When the band of the Si-O stretch of OH bonded to Si (mixed with the bend of OH bonded to Si; motion of the slab's own bonds; one mode per cell) at the reacting site before the step O-H* + SiMe3Cl → O-SiMe2Cl* + CH4 on (101)-oriented alpha-cristobalite SiO₂ with 4.9 Q3 Si-OH surface sites per nm² (1.6 nm² cell) is calculated with GGA-PBEsol, the mean internuclear distance r of the bonds taking part in the stretch is 1.642 angstrom.